Computed values

A missing zirconium atom in monoclinic zirconia [P2_1/c] (charge -1, spin 1/2, about C1 symmetry, nucleus: Zr with 7 O at 2.06 to 2.28 Å, 5.8 Å from the atom with the most spin) was studied in DD-PBE0 on HSE06 geometries (remark: the state is in doubt), where its e²qQ/h (⁹¹Zr) equals -26.1 MHz and its spin density integrated over the atom's Voronoi cell equals 0.000 electrons. An oxygen interstitial in ordered Hf0.5Zr0.5O2 [Pc] (polar orthorhombic phase, Hf and Zr in alternate (001) planes, charge +1, spin 1/2, about C1 symmetry, nucleus: Zr with 7 O at 2.03 to 2.28 Å, 4.57 Å from the atom with the most spin) was studied in HSE06 hybrid DFT (remark: this charge is never the stable one), where its e²qQ/h (⁹¹Zr) equals 17.8 MHz, its nuclear quadrupole coupling asymmetry η equals 0.62, its spin density integrated over the atom's Voronoi cell equals 0.002 electrons, its integrated s spin density inside the atomic PAW sphere equals 0.001 electrons and its d contribution to the site's PAW-sphere spin magnetisation equals 0.001 electrons.